formula; space group; case; theory; surface energy per unit area [J/m2]
MgSi₂As₂Br₂; R3̄m; (0001) surface plane; r2SCAN+rVV10; 0.1